With r2SCAN meta-GGA, we obtain for a dilute C dopant in hexagonal TaN (tantalum mononitride) [P6̄2m, hexagonal] a heat of solution of C on N's site of -0.93 eV, a heat of solution of C on N's site at saturation of 0.06 eV and a change of volume by one atom of C on N's site of 1.0 Å³.